Simulation summary

* wurtzite gallium nitride, $\mathrm{Cl_{N}}$, in its lowest form at each charge: HSE (remark: not checked against measurements) change in formation energy at a hydrostatic volume change of -1.5% (charge +2, Fermi level at the valence band top) 272 meV, change in formation energy at a hydrostatic volume change of +1.5% (charge +2, Fermi level at the valence band top) -265 meV, change in formation energy at -2% biaxial strain in the (001) plane (charge +2, Fermi level at the valence band top) 688 meV, change in formation energy at +2% biaxial strain in the (001) plane (charge +2, Fermi level at the valence band top) -398 meV, change in formation energy at -1% strain under uniaxial stress along [100] (charge +2, Fermi level at the valence band top) 189 meV, change in formation energy at +1% strain under uniaxial stress along [100] (charge +2, Fermi level at the valence band top) -44 meV
* α-alumina, $\mathrm{Mg_{Al}}$, in its lowest form at each charge: HSE (remark: the supercell may bias an open shell's anisotropy; not checked against measurements) change in formation energy at a hydrostatic volume change of -1.5% (charge +1, Fermi level at the valence band top) 169 meV, change in formation energy at a hydrostatic volume change of +1.5% (charge +1, Fermi level at the valence band top) -170 meV, change in formation energy at +2% biaxial strain in the (001) plane (charge +1, Fermi level at the valence band top) -271 meV, change in formation energy at -1% strain under uniaxial stress along [100] in the most favourable orientation (charge +1, Fermi level at the valence band top) 57 meV, change in formation energy at +1% strain under uniaxial stress along [100] in the most favourable orientation (charge +1, Fermi level at the valence band top) -57 meV
* 4H-silicon carbide, $\mathrm{W_{i}}$, in its lowest form at each charge: HSE (remark: not checked against measurements) change in formation energy at a hydrostatic volume change of -1.5% (charge +2, Fermi level at the valence band top) 340 meV, change in formation energy at a hydrostatic volume change of +1.5% (charge +2, Fermi level at the valence band top) -329 meV, change in formation energy at -2% biaxial strain in the (001) plane (charge +2, Fermi level at the valence band top) 953 meV, change in formation energy at +2% biaxial strain in the (001) plane (charge +2, Fermi level at the valence band top) -608 meV, change in formation energy at -1% strain under uniaxial stress along [100] in the most favourable orientation (charge +2, Fermi level at the valence band top) 272 meV, change in formation energy at +1% strain under uniaxial stress along [100] in the most favourable orientation (charge +2, Fermi level at the valence band top) -94 meV
* beta-silicon nitride, ($\mathrm{Si_{N}}$ + $\mathrm{V_{N}}$) complex, in its lowest form at each charge: HSE (remark: not checked against measurements) change in formation energy at a hydrostatic volume change of -1.5% (charge 0) 276 meV, change in formation energy at a hydrostatic volume change of +1.5% (charge 0) -283 meV, change in formation energy at -2% biaxial strain in the (001) plane (charge 0) 450 meV, change in formation energy at +2% biaxial strain in the (001) plane (charge 0) -572 meV, change in formation energy at -1% strain under uniaxial stress along [100] in the most favourable orientation (charge 0) -96 meV, change in formation energy at +1% strain under uniaxial stress along [100] in the most favourable orientation (charge 0) -362 meV
* diamond cubic silicon, ($\mathrm{As_{Si}}$ + $\mathrm{C_{Si}}$) complex, in its lowest form at each charge: HSE (remark: the pair may not be bound) change in formation energy at a hydrostatic volume change of -1.5% (charge +1, Fermi level at the valence band top) -200 meV, change in formation energy at a hydrostatic volume change of +1.5% (charge +1, Fermi level at the valence band top) 192 meV, change in formation energy at -2% biaxial strain in the (001) plane in the most favourable orientation (charge +1, Fermi level at the valence band top) -249 meV, change in formation energy at +2% biaxial strain in the (001) plane in the most favourable orientation (charge +1, Fermi level at the valence band top) 482 meV, change in formation energy at -1% strain under uniaxial stress along [110] in the most favourable orientation (charge +1, Fermi level at the valence band top) -9 meV, change in formation energy at +1% strain under uniaxial stress along [110] in the most favourable orientation (charge +1, Fermi level at the valence band top) 110 meV
* wurtzite aluminum nitride (P6$_3$mc, No. 186), ($\mathrm{B_{Al}}$ + $\mathrm{V_{N}}$) complex, in its lowest form at each charge: HSE (remark: not checked against measurements) change in formation energy at a hydrostatic volume change of -1.5% (charge +1, Fermi level at the valence band top) -175 meV, change in formation energy at a hydrostatic volume change of +1.5% (charge +1, Fermi level at the valence band top) 161 meV, change in formation energy at -2% biaxial strain in the (001) plane (charge +1, Fermi level at the valence band top) -460 meV, change in formation energy at +2% biaxial strain in the (001) plane (charge +1, Fermi level at the valence band top) 370 meV, change in formation energy at -1% strain under uniaxial stress along [100] in the most favourable orientation (charge +1, Fermi level at the valence band top) -163 meV, change in formation energy at +1% strain under uniaxial stress along [100] in the most favourable orientation (charge +1, Fermi level at the valence band top) 32 meV
* monoclinic gallium oxide, ($\mathrm{N_{O}}$ + $\mathrm{Si_{Ga}}$) complex, in its lowest form at each charge: HSE (remark: not checked against measurements) change in formation energy at a hydrostatic volume change of -1.5% (charge 0) -56 meV, change in formation energy at a hydrostatic volume change of +1.5% (charge 0) 54 meV, change in formation energy at -2% biaxial strain in the (001) plane (charge 0) -63 meV, change in formation energy at +2% biaxial strain in the (001) plane (charge 0) 68 meV, change in formation energy at -1% strain under uniaxial stress along [100] (charge 0) 22 meV, change in formation energy at +1% strain under uniaxial stress along [100] (charge 0) -23 meV
* ferroelectric orthorhombic hafnium oxide, ($\mathrm{Mg_{Hf}}$ + $\mathrm{Si_{Hf}}$) complex, in its lowest form at each charge: HSE (remark: the supercell may bias an open shell's anisotropy; not checked against measurements) change in formation energy at a hydrostatic volume change of -1.5% (charge -3, Fermi level at the valence band top) 136 meV, change in formation energy at a hydrostatic volume change of +1.5% (charge -3, Fermi level at the valence band top) -143 meV, change in formation energy at -2% biaxial strain in the (001) plane (charge -3, Fermi level at the valence band top) 91 meV, change in formation energy at +2% biaxial strain in the (001) plane (charge -3, Fermi level at the valence band top) -313 meV, change in formation energy at -1% strain under uniaxial stress along [100] (charge -3, Fermi level at the valence band top) -24 meV, change in formation energy at +1% strain under uniaxial stress along [100] (charge -3, Fermi level at the valence band top) 10 meV